Simulation summary

Compound & System & Theory & Remark & Lowest-formation-energy charge state with the Fermi level at the valence band edge of 4H-SiC [e] & Equilibrium defect charge with E_F aligned to the bottom of the conduction band of 4H-SiC [e] \\
\hline
interstitial O near the interface of SiO2 on the polar faces of 4H-SiC & 4.6 Å into the 4H-SiC from interface 1, the Si face, (0001), of 4H-SiC against SiO2, bonded to 1 C + 1 Si at charge 0, bonded to 3 Si at charge -2 & HISS & one site in one model; shallow levels aren't counted & 0.00 & -2 \\